| compound | space group | case | theory | remark | gallium-69 contact hyperfine constant [MHz] | anisotropic part (A∥ − a_iso)/2 of the ⁶⁹Ga hyperfine interaction [MHz] |
|---|---|---|---|---|---|---|
| zinc-blende GaAs | F-43m | Si on As's site next to Zn on Ga's site, charge -1, spin 1/2, about C3v symmetry, nucleus: Ga with 1 Si at 2.38 Å and 3 As at 2.46 to 2.49 Å, 2.38 Å from the atom with the most spin, mean of 3 alike | r²SCAN on HSE06 geometries | the isotropic part lacks core polarization; in a test radical the isotropic part was over 25% off the all-electron value | -6.65 | 3.33 |
| wurtzite GaN | P63mc | In on Ga's site next to a vacancy of N, charge +2, spin 1/2, about Cs symmetry, nucleus: Ga with 4 N at 1.92 to 2.01 Å, 5.19 Å from the atom with the most spin | r²SCAN on HSE06 geometries | rough, as it's sensitive to the k-mesh; the isotropic part lacks core polarization; in a test radical the isotropic part was over 25% off the all-electron value | 20.6 | 1.71 |
| beta-Ga2O3 | - | N-for-O substitution adjacent to a Mg-for-Ga substitution, charge +3, spin 1/2, on the O site with 3 Ga at a mean 1.91 Å and the Ga site with 6 O at a mean 2.00 Å, about C1 symmetry, nucleus: Ga with 4 O at 1.79 to 2.03 Å, 2.76 Å from the atom with the most spin | PBEsol on HSE06 geometries | the isotropic part lacks core polarization | 57.3 | 6.60 |